Simulation summary

clean Ir(111), band of the bend of CH bonded to two C and Ir (mixed with the C-C stretch of CH bonded to two C and Ir; the highest in wavenumber of 5 such; 2 modes per cell) at the reacting site before the step C5H5* + H* → CpH (earlier: CpH dissociates at a bond to H), computational cell 1.0 nm² in area | r²SCAN+rVV10 | weight of the assigned motion in the band 59 %
amorphous SiO2 surface with 4.1 OH groups per nm², band of the antisymmetric deformation of CH3 bonded to C (mixed with the scissor of CH2 bonded to two C; 2 modes per cell) at the reacting site before the step O-H* + O-Si(nPr)Cl2* → (O)2Si(nPr)Cl* + HCl (earlier: Si(nPr)Cl3 binds at O-H and loses Cl as HCl), computational cell 1.5 nm² in area | r²SCAN+rVV10 (remark: one small patch, and a learned potential made the glass) | weight of the assigned motion in the band 74 %